DFT results

isotropic Eliashberg theory in r²SCAN predicts that AsCoPd [No. 189] has a T_c obtained from the isotropic Eliashberg equations with the r²SCAN functional of 0.0 K.